[r2SCAN] Pt3RuSr2Ge4 (P-4m2, #115), silver substitutional on platinum (AgPt) (4-fold site), substituted fraction x = 1/9: lattice parameter a = 4.317 angstrom, unit-cell parameter c = 10.43 angstrom, mean dopant-site bond length (CN = 4) = 2.591 angstrom, change in cell volume per atom = 0.757 %
[r2SCAN] Cd5MgSe4Te2 (P3m1, #156), bismuth substitutional on selenium (BiSe) (site 3 of 4), substituted fraction x = 1/12: lattice parameter a = 4.429 angstrom, unit-cell parameter c = 21.90 angstrom, mean dopant-site bond length (CN = 4) = 2.854 angstrom, change in cell volume per atom = 1.543 %
[r2SCAN] VO2 (Cmcm, #63): lattice parameter a = 5.565 angstrom, lattice constant b = 8.222 angstrom, unit-cell parameter c = 6.162 angstrom, crystal density = 3.908 g/cm³, ⟨dNN⟩ = 1.753 angstrom, minimum interatomic distance = 1.670 angstrom [lab value: VO2 (P21/c): density = 4.654 g/cm³]
[r2SCAN] NbTa2CrC4 (R3m, #160), hafnium substitutional on niobium (HfNb), substituted fraction x = 1/4: lattice parameter a = 3.148 angstrom, unit-cell parameter c = 30.04 angstrom, mean dopant-site bond length (CN = 6) = 2.258 angstrom, change in cell volume per atom = 0.693 %
[r2SCAN] In2V3HfC2 (P3m1, #156): lattice parameter a = 3.093 angstrom, unit-cell parameter c = 13.84 angstrom, crystal density = 8.473 g/cm³, ⟨dNN⟩ = 2.288 angstrom, minimum interatomic distance = 2.039 angstrom
[r²SCAN+D3(BJ)] TiZrHf2Se8 (P2/m, #10): lattice parameter a = 8.888 angstrom, lattice constant b = 3.714 angstrom, unit-cell parameter c = 8.918 angstrom
[PBEsol] rock salt LaN (Fm-3m, #225): lattice parameter a = 5.251 angstrom, crystal density = 7.015 g/cm³, ⟨dNN⟩ = 2.626 angstrom, mean bond length at the La site for 6-fold coordination = 2.626 angstrom [lab value: a = 5.3 Å (NaCl type), density = 6.9 g/cm³ (X-ray density)]
[r2SCAN] Ga2In3P5 (C2, #5): lattice parameter a = 12.74 angstrom, lattice constant b = 5.727 angstrom, unit-cell parameter c = 9.018 angstrom
[HSE06+D3] Y2H2ClI3 (P3m1, #156): lattice parameter a = 3.918 angstrom, unit-cell parameter c = 15.20 angstrom
[r2SCAN] In4Ir2Y3 (P-6, #174): lattice parameter a = 7.796 angstrom, unit-cell parameter c = 3.855 angstrom
[r2SCAN] tetragonal AgCsCl2: lattice parameter a = 5.062 angstrom, unit-cell parameter c = 9.858 angstrom
[r2SCAN] AlPtIr2Mo12 (Pmm2, #25): lattice parameter a = 4.958 angstrom, lattice constant b = 4.968 angstrom, unit-cell parameter c = 9.951 angstrom